Computed values

rhombohedral Ga7P6Sb [R3m], neutral Ga on the P site (site 2 of 6), 42-atom supercell
functional: DFT-r2SCAN
remark: doubtful: the moment doesn't fit the electron count, so bands are partly filled on this k-mesh
total magnetization of the cell: 0.750 μ_B
maximum site-projected spin moment: 0.072 μ_B

tetragonal RuTaO4 [I4_1md]
functional: DFT-PBEsol
remark: doubtful; without LO-TO splitting
maximum zone-center phonon frequency (no LO-TO splitting): 808 cm-1